Relaxed structures from a DFT study of Y on Al's site next to a vacancy of N in AlN (P63mc)

They can include metastable forms, forms that only their symmetry keeps from distorting, and reference structures, such as a clean host or a free molecule. Many lattices were held, and may come from another functional. Learned potentials proposed many of the starting structures, and made any amorphous part.

A supercell with the defect (79 Al, 79 N and 1 Y atoms, charge -1, net moment 2 μB), relaxed in HSE06:
159
Lattice="-12.4285 0 0 6.2142 -5.3817 9.9579 -1.5536 13.4542 0" pbc="T T T"
Al -12.408 1.817 0.001
Al -7.784 4.465 -0.001
Al -4.666 4.471 0.004
Al -1.555 4.488 0.003
Al -12.443 7.184 0.003
Al -10.902 9.872 0.004
Al -12.414 12.57 0.002
N -10.861 -0.888 1.902
N -7.762 -0.9 1.896
N -4.657 -0.89 1.902
N -1.546 -0.89 1.904
N -9.315 1.796 1.898
N -6.215 1.791 1.896
N -3.105 1.793 1.897
N 0.01 1.799 1.903
N -10.872 4.487 1.9
N -7.772 4.477 1.902
N -4.665 4.471 1.903
N -1.546 4.475 1.904
N -3.103 7.133 1.938
N -9.323 7.176 1.901
N -6.217 7.168 1.899
N 0.002 7.175 1.907
N -10.869 9.869 1.903
N -7.768 9.863 1.901
N -1.515 9.883 1.942
N -4.661 9.867 2.097
Al -10.867 0.898 2.485
Al -7.763 0.892 2.482
Al -4.659 0.9 2.488
Al -1.549 0.901 2.486
Al -9.325 3.588 2.492
Al -6.216 3.581 2.485
Al -3.107 3.586 2.487
Al 0.007 3.588 2.495
Al -10.874 6.278 2.493
Al -7.768 6.276 2.482
Al -4.663 6.269 2.494
Al -1.55 6.268 2.496
Al -9.32 8.972 2.488
Al -6.22 8.961 2.523
Al -3.08 8.954 2.487
Al 0.012 8.974 2.501
Al -10.871 11.661 2.491
Al -7.759 11.657 2.485
Al -4.656 11.671 2.523
Al -1.543 11.668 2.494
N -9.316 -1.792 4.392
N -6.209 -1.793 4.389
N -3.104 -1.77 4.421
N 0.005 -1.783 4.399
N -7.76 0.893 4.377
N -4.66 0.901 4.39
N -1.554 0.901 4.385
N 1.559 0.895 4.378
N -9.328 3.589 4.391
N -6.213 3.581 4.379
N -3.11 3.585 4.384
N 0.005 3.587 4.397
N -7.767 6.274 4.376
N -4.667 6.273 4.398
N -1.545 6.272 4.391
N 1.559 6.277 4.397
N -9.319 8.975 4.386
N -6.233 8.953 4.421
N -3.081 8.955 4.41
N 0.014 8.971 4.398
Al -4.652 9.861 4.938
Al -7.763 -0.897 4.978
Al -4.66 -0.891 4.988
Al -1.548 -0.89 4.988
Al 1.559 -0.893 4.985
Al -9.316 1.788 4.963
Al -6.214 1.793 4.976
Al -3.105 1.795 4.979
Al 0.006 1.784 4.967
Al -7.764 4.483 4.962
Al -4.664 4.481 4.978
Al -1.558 4.484 4.971
Al 1.553 4.487 5.008
Al -9.309 7.18 4.967
Al -6.22 7.164 4.994
Al -3.103 7.168 4.978
Al -0.002 7.179 4.974
Al -7.768 9.868 4.988
Al -1.545 9.869 4.977
Al 1.56 9.868 4.984
N 3.123 1.77 6.842
N -7.745 4.483 6.841
N -6.209 -3.578 6.884
N -3.106 -3.591 6.862
N 0.002 -3.579 6.879
N 3.113 -3.585 6.885
N -7.762 -0.9 6.878
N -4.662 -0.892 6.886
N -1.553 -0.899 6.884
N 1.559 -0.894 6.883
N -6.212 1.792 6.876
N -3.107 1.793 6.88
N -0.001 1.764 6.853
N -4.664 4.481 6.875
N -1.578 4.489 6.857
N 1.528 4.499 6.924
N -9.296 7.194 6.853
N -6.217 7.168 6.889
N -3.108 7.17 6.882
N -0.016 7.193 6.86
Al -0.052 3.55 7.438
Al 1.562 6.343 7.44
Al -6.211 -1.79 7.474
Al -3.108 -1.802 7.457
Al 0.003 -1.788 7.47
Al 3.11 -1.789 7.472
Al -7.766 0.894 7.468
Al -4.662 0.9 7.473
Al -1.557 0.889 7.473
Al 1.564 0.91 7.481
Al -6.217 3.588 7.467
Al -3.117 3.589 7.473
Al 3.145 3.565 7.488
Al -7.775 6.263 7.484
Al -4.662 6.275 7.468
Al -1.55 6.276 7.463
Al -6.209 8.967 7.459
Al -3.107 8.97 7.453
Al -0.003 8.979 7.47
Al 3.118 8.978 7.474
N -0.216 3.455 9.288
N 1.564 6.53 9.291
N -4.651 -4.473 9.366
N -1.556 -4.487 9.362
N 1.534 -4.44 9.367
N 4.69 -4.429 9.37
N -6.209 -1.778 9.371
N -3.118 -1.804 9.363
N -0.013 -1.795 9.37
N 3.109 -1.79 9.371
N -4.673 0.902 9.372
N -1.595 0.853 9.37
N 1.533 0.86 9.377
N 4.66 0.891 9.367
N -6.226 3.591 9.365
N -3.161 3.588 9.369
N -7.742 6.315 9.38
N -4.656 6.282 9.37
N -1.546 6.276 9.368
Y 1.708 4.394 9.805
Al -0.041 1.742 9.949
Al -3.104 -3.589 9.953
Al -0.013 -3.578 9.954
Al 3.11 -3.582 9.952
Al -4.66 -0.889 9.956
Al -3.12 1.795 9.955
Al 3.11 1.833 9.953
Al -1.6 4.467 9.953
Al 4.618 4.463 9.956
Al -3.102 7.173 9.951
Al -0.004 7.224 9.952
Al 3.137 7.235 9.952

A supercell with the defect (79 Al, 79 N and 1 Y atoms, charge -1), relaxed in HSE06:
159
Lattice="-12.4285 0 0 6.2142 -5.3817 9.9579 -1.5536 13.4542 0" pbc="T T T"
Al -12.417 1.807 0
Al -4.641 4.537 0
Al -1.545 4.491 0.007
Al -6.25 7.146 0.004
Al -12.417 7.17 0.012
Al -10.898 9.864 0.01
Al -3.103 12.607 0.01
Al -2.984 7.276 0.097
Al -1.589 9.708 0.099
N -10.872 -0.896 1.896
N -7.768 -0.903 1.892
N -4.661 -0.888 1.899
N -1.55 -0.891 1.913
N -9.321 1.79 1.891
N -6.216 1.794 1.885
N -3.107 1.798 1.896
N 0.004 1.793 1.899
N -10.873 4.484 1.897
N -7.772 4.479 1.896
N -4.665 4.482 1.896
N -1.54 4.471 1.907
N -9.319 7.177 1.898
N -6.213 7.169 1.905
N 0.008 7.173 1.918
N -10.861 9.866 1.91
N -7.765 9.863 1.9
N -3.094 7.093 2.006
N -1.478 9.894 2.009
N -4.66 9.866 2.073
Al -3.076 8.952 2.446
Al -10.873 0.891 2.474
Al -7.762 0.891 2.469
Al -4.661 0.901 2.484
Al -1.556 0.901 2.489
Al -9.325 3.585 2.481
Al -6.212 3.583 2.471
Al -3.109 3.592 2.485
Al 0.007 3.581 2.491
Al -10.867 6.277 2.493
Al -7.766 6.279 2.48
Al -4.667 6.265 2.518
Al -1.534 6.254 2.528
Al -9.312 8.973 2.491
Al -6.21 8.969 2.518
Al 0.032 8.97 2.534
Al -10.877 11.66 2.491
Al -7.761 11.658 2.482
Al -4.662 11.659 2.516
Al -1.543 11.672 2.518
N -9.321 -1.788 4.396
N -6.211 -1.793 4.388
N -3.107 -1.774 4.419
N 0.004 -1.772 4.42
N -7.756 0.892 4.362
N -4.661 0.901 4.387
N -1.558 0.903 4.387
N 1.553 0.893 4.365
N -9.332 3.59 4.378
N -6.21 3.578 4.364
N -3.115 3.588 4.383
N -0.003 3.582 4.39
N -7.771 6.279 4.369
N -4.679 6.27 4.419
N -1.538 6.268 4.415
N 1.559 6.283 4.392
N -9.318 8.978 4.39
N -6.233 8.952 4.422
N -3.084 8.957 4.404
N 0.022 8.969 4.423
Al -9.316 1.782 4.935
Al -7.76 4.484 4.935
Al -4.651 9.856 4.938
Al -7.763 -0.893 4.976
Al -4.661 -0.892 4.984
Al -1.556 -0.889 4.992
Al 1.558 -0.884 4.996
Al -6.215 1.794 4.97
Al -3.109 1.797 4.978
Al 0.004 1.782 4.964
Al -4.671 4.477 4.984
Al -1.563 4.479 4.976
Al 1.543 4.49 4.985
Al -9.31 7.182 4.967
Al -6.23 7.164 5.003
Al -3.108 7.173 4.971
Al 0.001 7.178 4.986
Al -7.766 9.869 4.988
Al -1.551 9.87 4.971
Al 1.564 9.873 4.994
N 3.127 1.763 6.803
N -7.737 4.484 6.803
N -6.213 -3.579 6.885
N -3.115 -3.595 6.867
N -0.003 -3.569 6.882
N 3.113 -3.576 6.893
N -7.76 -0.894 6.878
N -4.663 -0.893 6.884
N -1.559 -0.897 6.888
N 1.562 -0.873 6.9
N -6.211 1.792 6.871
N -3.107 1.794 6.881
N 0 1.77 6.852
N -4.672 4.476 6.88
N -1.591 4.49 6.86
N 1.502 4.514 6.886
N -9.306 7.192 6.856
N -6.239 7.158 6.906
N -3.121 7.172 6.883
N -0.027 7.201 6.869
Al -0.063 3.562 7.423
Al 3.142 3.568 7.406
Al 1.544 6.346 7.429
Al -6.212 -1.789 7.472
Al -3.111 -1.805 7.456
Al 0.005 -1.776 7.468
Al 3.113 -1.778 7.475
Al -7.768 0.904 7.467
Al -4.662 0.899 7.47
Al -1.554 0.893 7.47
Al 1.582 0.941 7.481
Al -6.228 3.585 7.469
Al -3.125 3.588 7.476
Al -7.797 6.234 7.485
Al -4.673 6.271 7.468
Al -1.563 6.28 7.461
Al -6.219 8.96 7.462
Al -3.111 8.972 7.45
Al -0.008 8.989 7.469
Al 3.114 8.977 7.474
N -0.197 3.476 9.287
N 1.551 6.507 9.294
N -4.675 -4.512 9.369
N -1.556 -4.48 9.36
N 1.534 -4.438 9.366
N 4.681 -4.443 9.372
N -6.206 -1.786 9.371
N -3.115 -1.814 9.363
N 0.011 -1.758 9.371
N 3.112 -1.77 9.374
N -4.655 0.892 9.37
N -1.575 0.862 9.37
N 4.685 0.892 9.37
N 1.607 0.993 9.395
N -6.213 3.57 9.371
N -3.153 3.588 9.372
N -7.828 6.187 9.399
N -4.676 6.272 9.371
N -1.559 6.281 9.366
Y 1.739 4.378 9.73
Al -3.117 -3.607 9.947
Al -0.008 -3.56 9.946
Al -3.117 7.174 9.948
Al 3.104 -3.572 9.952
Al -4.655 -0.897 9.954
Al -1.566 -0.913 9.953
Al -3.109 1.796 9.954
Al -1.593 4.476 9.954
Al -6.249 7.132 9.957
Al -0.014 7.22 9.951
